Calculated properties

low quartz (SiO2), chromium substituting for silicon (CrSi), charge 0, spin 1, about C2 symmetry, nucleus: Cr with 4 O at 1.74 Å, part of the defect and with the most spin by DD-PBE0 on HSE06 geometries (remark: not checked against measurements) => nuclear quadrupole coupling e²qQ/h of ⁵³Cr 2.37 MHz
m-HfO2, chromium substituting for hafnium (CrHf), charge +1, spin 1/2, about C1 symmetry, nucleus: Cr with 6 O at 1.64 to 2.22 Å, part of the defect and with the most spin by PBEsol on HSE06 geometries (remark: not checked against measurements) => nuclear quadrupole coupling e²qQ/h of ⁵³Cr -24.0 MHz